Task: estimate the LDA result for NaLi<sub>2</sub>Sb (Amm2).
Answer: formation energy -0.50 eV per atom

Q: What does rVV10 give for BiGaTe<sub>3</sub> (Cmc2<sub>1</sub>)?
A: The formation energy is -0.22 eV per atom.

Q: What does r2SCAN give for MgZn<sub>4</sub>Te<sub>3</sub>Se<sub>2</sub> (P1)?
A: The formation energy is -0.76 eV per atom.

Task: estimate the r2SCAN+D3(BJ) result for ScZnAsO (R-3m).
Answer: formation energy -1.87 eV per atom

Task: estimate the PET-MAD-S 1.6 (machine-learned potential) result for OsRuP4 (P2/m).
Answer: formation energy -0.65 eV per atom

Task: estimate the HSE06 result for BaSr<sub>2</sub>Pb<sub>3</sub>Se<sub>5</sub>S (P1).
Answer: formation energy -1.42 eV per atom

Task: estimate the SCAN+rVV10 result for GeSiCSn (P3m1).
Answer: formation energy 0.40 eV per atom

Q: What does HSE06 give for InAl<sub>3</sub>SbAs<sub>3</sub> (Pm)?
A: The formation energy is -0.46 eV per atom.

Q: What does r2SCAN give for BaPtAl<sub>2</sub> (R3m)?
A: The formation energy is -0.79 eV per atom.

Q: What does PET-OMat-S (machine-learned potential) give for Ti2W2C3 (I4/mmm)?
A: The formation energy is -0.42 eV per atom.

Q: What does AM05 give for MoNbAl6 (C2/m)?
A: The formation energy is -0.35 eV per atom.

Q: What does HSE06 give for TaNbWRu<sub>3</sub> (Pm) (remark: doubtful: it includes the strain energy of another functional's geometry)?
A: The formation energy is -0.34 eV per atom.